Task: estimate the r2SCAN+rVV10 result for BaCdS₂ (barium cadmium sulfide) in Pnma, orthorhombic.
Answer: ρ 4.95 g/cm^3, energy above the convex hull of competing phases 12 meV per atom and cohesive energy Ec 4.06 eV per atom

Q: What does r2SCAN+rVV10 give for BaZnO2 in P3121?
A: The ρ is 5.88 g/cm^3, the energy above the convex hull of competing phases is 7 meV per atom and the cohesive energy Ec is 4.71 eV per atom.

Q: What does DFT-r2SCAN give for Y₂Ru₂O₇ (yttrium ruthenium oxide) in Fd3̄m, cubic?
A: The ρ is 6.25 g/cm^3, the energy above the convex hull of competing phases is -19 meV per atom and the cohesive energy Ec is 6.16 eV per atom.

Task: estimate the r2SCAN+rVV10 result for As₂Se₅ in Fdd2, orthorhombic.
Answer: ρ 4.22 g/cm^3, energy above the convex hull of competing phases 56 meV per atom and cohesive energy Ec 2.85 eV per atom
In the lab, As2Se5 (amorphous, glass) shows a density of 4.53 g/cm³.

Q: What does DFT-r2SCAN give for AgZn₂AlTe₄ (silver zinc aluminum telluride) in I4̄2m, tetragonal?
A: The ρ is 5.44 g/cm^3, the energy above the convex hull of competing phases is 5 meV per atom and the cohesive energy Ec is 2.81 eV per atom.

Q: What does DFT-r2SCAN give for ScPdSb (scandium palladium antimonide) in P6₃/mmc, hexagonal?
A: The ρ is 7.42 g/cm^3, the cohesive energy Ec is 4.45 eV per atom and the DOS at EF is 0.391 per eV per atom.

Task: estimate the DFT-r2SCAN result for Cd2MnTe3 in P3m1.
Answer: ρ 5.40 g/cm^3, energy above the convex hull of competing phases 12 meV per atom and cohesive energy Ec 2.60 eV per atom

Q: What does DFT-r2SCAN give for Ba₂Cu₃O₅ (barium copper oxide) in Cmmm, orthorhombic?
A: The ρ is 6.06 g/cm^3, the energy above the convex hull of competing phases is 29 meV per atom and the cohesive energy Ec is 4.61 eV per atom.

Task: estimate the r2SCAN+U result for rutile TiO2 in P42/mnm.
Answer: ρ 4.23 g/cm^3 and energy above the convex hull of competing phases 8 meV per atom
In experiments on it, the density is 4.25 g/cm³ (rutile, from X-ray cell).

Task: estimate the DFT-r2SCAN result for Ti5Fe3 in Immm.
Answer: ρ 6.01 g/cm^3, energy above the convex hull of competing phases 32 meV per atom, cohesive energy Ec 4.82 eV per atom and DOS at EF 0.65 per eV per atom

Task: estimate the DFT-r2SCAN result for BFeSi in Cmcm, orthorhombic.
Answer: ρ 5.26 g/cm^3, energy above the convex hull of competing phases 291 meV per atom, cohesive energy Ec 5.11 eV per atom and DOS at EF 0.33 per eV per atom

Task: estimate the r2SCAN+rVV10 result for Ca₅HP₃ in P6₃/mcm, hexagonal.
Answer: ρ 2.56 g/cm^3, energy above the convex hull of competing phases -54 meV per atom and cohesive energy Ec 3.95 eV per atom

Task: estimate the DFT-r2SCAN result for baghdadite (Ca₃O₉Si₂Zr).
Answer: ρ 3.49 g/cm^3, energy above the convex hull of competing phases -7 meV per atom and cohesive energy Ec 6.52 eV per atom
Experiment gives it a density of 3.48 g/cm³ (baghdadite, single crystal, natural, about 11% Ti on Zr site, X-ray density).

Q: What does r2SCAN+rVV10 give for In2Te in P-3m1?
A: The ρ is 6.55 g/cm^3, the energy above the convex hull of competing phases is 145 meV per atom, the cohesive energy Ec is 2.75 eV per atom and the DOS at EF is 0.50 per eV per atom.
When In2Te (phase not stated) is measured, the density is 6.47 g/cm³.

Task: estimate the DFT-r2SCAN result for Y5ZrN6 in C2/m.
Answer: ρ 6.09 g/cm^3, energy above the convex hull of competing phases -10 meV per atom, cohesive energy Ec 6.56 eV per atom and DOS at EF 0.13 per eV per atom

Task: estimate the DFT-r2SCAN result for antiperovskite Mn₃NSn.
Answer: ρ 7.24 g/cm^3, energy above the convex hull of competing phases -8 meV per atom, cohesive energy Ec 3.88 eV per atom and DOS at EF 0.32 per eV per atom